Simulation summary

Compound; Space group; Case; Method; Energy relative to the unstrained cell [meV/atom]; Mean in-plane stress, positive in tension [GPa]
In3VO7; R3m; -1% biaxial strain in the (0001) plane; PET-MAD-S 1.6+D3(BJ) (machine-learned potential); 0.597; -0.643
Mg3SnSe2Te2; R3m; +1.2% biaxial strain in the (11-20) plane; PBEsol; 2.154; 1.168